Simulation summary

When Mn₃MoV₂B₄ (Amm2) is calculated with r²SCAN (remark: metallic, and in good metals electrons carry most of the heat), the bulk modulus divided by modulus of rigidity is 1.21, the longitudinal sound velocity vL is 8.34 km s⁻¹, the transverse sound velocity is 5.23 km s⁻¹, the mean sound velocity vm is 5.76 km s⁻¹, the θD is 804 K and the minimum lattice thermal conductivity is 2.3 W/m-K.
We ran r²SCAN on CoDySi₂ (Cmcm) (remark: metallic, and in good metals electrons carry most of the heat) and found that its bulk modulus divided by modulus of rigidity is 2.04, its longitudinal sound velocity vL is 5.57 km s⁻¹, its transverse sound velocity is 3.03 km s⁻¹, its mean sound velocity vm is 3.38 km s⁻¹, its θD is 400 K and its minimum lattice thermal conductivity is 1.0 W/m-K.
When La6MgAg5 (Immm) is calculated with r²SCAN (remark: metallic, and in good metals electrons carry most of the heat), the bulk modulus divided by modulus of rigidity is 3.02, the longitudinal sound velocity vL is 3.26 km s⁻¹, the transverse sound velocity is 1.56 km s⁻¹, the mean sound velocity vm is 1.76 km s⁻¹, the θD is 172 K and the minimum lattice thermal conductivity is 0.38 W/m-K.
When Lu₂CaS₄ (Pnma) is calculated with r²SCAN, the bulk modulus divided by modulus of rigidity is 1.83, the longitudinal sound velocity vL is 4.74 km s⁻¹, the transverse sound velocity is 2.67 km s⁻¹, the mean sound velocity vm is 2.97 km s⁻¹, the θD is 312 K and the minimum lattice thermal conductivity is 0.70 W/m-K.
When AgCuHgGeSe4 (I-4) is calculated with r2SCAN+rVV10, the bulk modulus divided by modulus of rigidity is 3.51, the longitudinal sound velocity vL is 3.60 km s⁻¹, the transverse sound velocity is 1.63 km s⁻¹, the mean sound velocity vm is 1.84 km s⁻¹, the θD is 189 K and the minimum lattice thermal conductivity is 0.45 W/m-K.
When Al₃IrY₁₀ (P6₃/mmc) is calculated with r²SCAN (remark: metallic, and in good metals electrons carry most of the heat), the bulk modulus divided by modulus of rigidity is 2.48, the longitudinal sound velocity vL is 4.14 km s⁻¹, the transverse sound velocity is 2.12 km s⁻¹, the mean sound velocity vm is 2.38 km s⁻¹, the θD is 234 K and the minimum lattice thermal conductivity is 0.51 W/m-K.
When In₂ScYTe₄ (P2/m) is calculated with r2SCAN+rVV10 (remark: metallic, and in good metals electrons carry most of the heat), the bulk modulus divided by modulus of rigidity is 1.49, the longitudinal sound velocity vL is 3.38 km s⁻¹, the transverse sound velocity is 2.01 km s⁻¹, the mean sound velocity vm is 2.23 km s⁻¹, the θD is 210 K and the minimum lattice thermal conductivity is 0.41 W/m-K.
When Ni₃MgCaB (P6/mmm) is calculated with r²SCAN (remark: metallic, and in good metals electrons carry most of the heat), the bulk modulus divided by modulus of rigidity is 1.92, the longitudinal sound velocity vL is 5.89 km s⁻¹, the transverse sound velocity is 3.26 km s⁻¹, the mean sound velocity vm is 3.64 km s⁻¹, the θD is 451 K and the minimum lattice thermal conductivity is 1.2 W/m-K.
When LaPd4In3 (R-3m) is calculated with r²SCAN (remark: metallic, and in good metals electrons carry most of the heat), the bulk modulus divided by modulus of rigidity is 3.55, the longitudinal sound velocity vL is 3.77 km s⁻¹, the transverse sound velocity is 1.71 km s⁻¹, the mean sound velocity vm is 1.93 km s⁻¹, the θD is 211 K and the minimum lattice thermal conductivity is 0.54 W/m-K.
We ran r²SCAN on InPt₆As (P4/mmm) (remark: metallic, and in good metals electrons carry most of the heat) and found that its bulk modulus divided by modulus of rigidity is 5.84, its longitudinal sound velocity vL is 3.88 km s⁻¹, its transverse sound velocity is 1.45 km s⁻¹, its mean sound velocity vm is 1.64 km s⁻¹, its θD is 195 K and its minimum lattice thermal conductivity is 0.60 W/m-K.
We ran r2SCAN+rVV10 on Mn₂Y₅Te₂ (Cmcm) (remark: metallic, and in good metals electrons carry most of the heat) and found that its bulk modulus divided by modulus of rigidity is 1.71, its longitudinal sound velocity vL is 4.33 km s⁻¹, its transverse sound velocity is 2.48 km s⁻¹, its mean sound velocity vm is 2.76 km s⁻¹, its θD is 276 K and its minimum lattice thermal conductivity is 0.58 W/m-K.
We ran r²SCAN on ScY₂CaS₄ (P2/m) (remark: metallic, and in good metals electrons carry most of the heat) and found that its bulk modulus divided by modulus of rigidity is 1.62, its longitudinal sound velocity vL is 6.42 km s⁻¹, its transverse sound velocity is 3.73 km s⁻¹, its mean sound velocity vm is 4.14 km s⁻¹, its θD is 450 K and its minimum lattice thermal conductivity is 1.0 W/m-K.
We ran r²SCAN on MnMoP₂ (P6₃/mmc) (remark: metallic, and in good metals electrons carry most of the heat) and found that its bulk modulus divided by modulus of rigidity is 1.31, its longitudinal sound velocity vL is 6.87 km s⁻¹, its transverse sound velocity is 4.23 km s⁻¹, its mean sound velocity vm is 4.67 km s⁻¹, its θD is 577 K and its minimum lattice thermal conductivity is 1.5 W/m-K.
We ran r2SCAN+rVV10 on NbCoTe₂ (P2₁/c) and found that its bulk modulus divided by modulus of rigidity is 2.23, its longitudinal sound velocity vL is 3.02 km s⁻¹, its transverse sound velocity is 1.60 km s⁻¹, its mean sound velocity vm is 1.79 km s⁻¹, its θD is 188 K and its minimum lattice thermal conductivity is 0.43 W/m-K.
We ran r²SCAN on AuAg₃Ba₂ (Fmmm) (remark: metallic, and in good metals electrons carry most of the heat) and found that its bulk modulus divided by modulus of rigidity is 2.40, its longitudinal sound velocity vL is 2.90 km s⁻¹, its transverse sound velocity is 1.50 km s⁻¹, its mean sound velocity vm is 1.68 km s⁻¹, its θD is 162 K and its minimum lattice thermal conductivity is 0.34 W/m-K.
We ran r²SCAN on Th₃P₄ (I4̄3d) and found that its bulk modulus divided by modulus of rigidity is 1.84, its longitudinal sound velocity vL is 4.78 km s⁻¹, its transverse sound velocity is 2.69 km s⁻¹, its mean sound velocity vm is 2.99 km s⁻¹, its θD is 311 K and its minimum lattice thermal conductivity is 0.69 W/m-K.
We ran r²SCAN on Ga₆RuNiSr₂ (C2/m) (remark: metallic, and in good metals electrons carry most of the heat) and found that its bulk modulus divided by modulus of rigidity is 2.11, its longitudinal sound velocity vL is 4.61 km s⁻¹, its transverse sound velocity is 2.49 km s⁻¹, its mean sound velocity vm is 2.78 km s⁻¹, its θD is 302 K and its minimum lattice thermal conductivity is 0.71 W/m-K.
When Nb₁₆Ba₃O₂₃ (Cmmm) is calculated with r²SCAN (remark: metallic, and in good metals electrons carry most of the heat), the bulk modulus divided by modulus of rigidity is 1.81, the longitudinal sound velocity vL is 7.00 km s⁻¹, the transverse sound velocity is 3.95 km s⁻¹, the mean sound velocity vm is 4.39 km s⁻¹, the θD is 556 K and the minimum lattice thermal conductivity is 1.5 W/m-K.
When Al₄FeY₂Ge₂ (I4/mmm) is calculated with r²SCAN (remark: metallic, and in good metals electrons carry most of the heat), the bulk modulus divided by modulus of rigidity is 1.41, the longitudinal sound velocity vL is 6.08 km s⁻¹, the transverse sound velocity is 3.67 km s⁻¹, the mean sound velocity vm is 4.06 km s⁻¹, the θD is 456 K and the minimum lattice thermal conductivity is 1.1 W/m-K.
We ran r²SCAN on Sc6MnGa5 (Immm) (remark: metallic, and in good metals electrons carry most of the heat) and found that its bulk modulus divided by modulus of rigidity is 2.35, its longitudinal sound velocity vL is 5.01 km s⁻¹, its transverse sound velocity is 2.61 km s⁻¹, its mean sound velocity vm is 2.92 km s⁻¹, its θD is 327 K and its minimum lattice thermal conductivity is 0.81 W/m-K.
When MoCa₃N₄ (Pmn2₁) is calculated with r²SCAN, the bulk modulus divided by modulus of rigidity is 2.89, the longitudinal sound velocity vL is 6.10 km s⁻¹, the transverse sound velocity is 2.97 km s⁻¹, the mean sound velocity vm is 3.34 km s⁻¹, the θD is 391 K and the minimum lattice thermal conductivity is 1.0 W/m-K.
We ran r2SCAN+rVV10 on La₈GeSe₄S₃ (R3̄m) (remark: metallic, and in good metals electrons carry most of the heat) and found that its bulk modulus divided by modulus of rigidity is 1.86, its longitudinal sound velocity vL is 4.65 km s⁻¹, its transverse sound velocity is 2.61 km s⁻¹, its mean sound velocity vm is 2.90 km s⁻¹, its θD is 286 K and its minimum lattice thermal conductivity is 0.60 W/m-K.
Experimentally, GaTe (monoclinic, C2/m) has a Debye temperature of 158 K. When GaTe (R3̄m) is calculated with r2SCAN+rVV10, the bulk modulus divided by modulus of rigidity is 1.51, the longitudinal sound velocity vL is 3.03 km s⁻¹, the transverse sound velocity is 1.80 km s⁻¹, the mean sound velocity vm is 1.99 km s⁻¹, the θD is 190 K and the minimum lattice thermal conductivity is 0.38 W/m-K.
We ran r²SCAN on Pd₅Si₃ (C2/c) (remark: metallic, and in good metals electrons carry most of the heat) and found that its bulk modulus divided by modulus of rigidity is 3.71, its longitudinal sound velocity vL is 5.14 km s⁻¹, its transverse sound velocity is 2.29 km s⁻¹, its mean sound velocity vm is 2.58 km s⁻¹, its θD is 316 K and its minimum lattice thermal conductivity is 0.91 W/m-K.